DFT results

At the rev-vdW-DF2 level, RuCo2Si6 (P-3m1, No. 164) shows a formation energy of -0.38 eV atom⁻¹. At the PBEsol level, BaIn2Si2 (P4mm, No. 99) shows a formation energy of -0.03 eV atom⁻¹. According to MS2, BaSrNb2O6 (P4/mmm, No. 123) (remark: doubtful: it includes the strain energy of another functional's geometry) has a formation energy of -2.92 eV atom⁻¹. According to PET-OMat-S (machine-learned potential), Ti2Mo3Co3 (Amm2, No. 38) has a formation energy of 0.09 eV atom⁻¹. At the PBE level, La2Ag4MgCd (P4/mmm, No. 123) shows a formation energy of -0.28 eV atom⁻¹. According to LDA, Pb2ZrTiO6 (PZT 50/50) (Pmm2, No. 25) has a formation energy of -2.75 eV atom⁻¹. At the PBE level, In4AlAs5 (R3m, No. 160) shows a formation energy of -0.27 eV atom⁻¹. At the WC level, GaFeO3 (R-3, No. 148) (remark: doubtful: it includes the strain energy of another functional's geometry) shows a formation energy of -1.51 eV atom⁻¹. At the PBE level, La2ScAlO6 (P4/mmm, No. 123) shows a formation energy of -3.31 eV atom⁻¹. At the MACE-MPA-0 (machine-learned potential) level, Nb2TiVSi4 (Pmm2, No. 25) (remark: doubtful: it relaxed to a cell whose proportions differ from the given one's by over 8%) shows a formation energy of -0.36 eV atom⁻¹. According to r2SCAN, CaAl2Si2-type BaMg2As2 has a formation energy of -1.14 eV atom⁻¹. At the PBE level, KTaO2S (P4mm) shows a formation energy of -2.10 eV atom⁻¹. At the PBEsol level, HfGeZr2O8 (I-42m, No. 121) shows a formation energy of -3.11 eV atom⁻¹. According to PET-OMat-S (machine-learned potential), Pt2GeNi (Pmn21, No. 31) has a formation energy of -0.20 eV atom⁻¹. At the MACE-MPA-0 (machine-learned potential) level, CaSe2 (I4/mmm, No. 139) shows a formation energy of -1.16 eV atom⁻¹. According to LDA, TaNbN2 (Imm2) has a formation energy of -1.55 eV atom⁻¹. At the PBE+U level, EuBrI (Pnma, No. 62) shows a formation energy of -2.17 eV atom⁻¹. According to RPBE, HfZrGa6 (I4mm, No. 107) (remark: doubtful: it includes the strain energy of another functional's geometry) has a formation energy of -0.36 eV atom⁻¹. According to PBE, TaHfWC3 (I4mm, No. 107) has a formation energy of -0.49 eV atom⁻¹. At the SevenNet-0 (machine-learned potential) level, LaSbTe4 (P-6m2) (remark: doubtful: it includes the strain energy of another functional's geometry) shows a formation energy of -0.58 eV atom⁻¹. According to PBE, Ti2TaNbO8 (C2/m, No. 12) has a formation energy of -2.84 eV atom⁻¹. According to LDA, NbSiC2 (P3m1) (remark: doubtful: it includes the strain energy of another functional's geometry) has a formation energy of 0.05 eV atom⁻¹. At the LDA level, La3YSc4O12 (Im-3m, No. 229) (remark: doubtful: it includes the strain energy of another functional's geometry) shows a formation energy of -3.68 eV atom⁻¹. According to PET-OMat-S (machine-learned potential), CoPd3Ge2Si2 (P4mm, No. 99) has a formation energy of -0.35 eV atom⁻¹.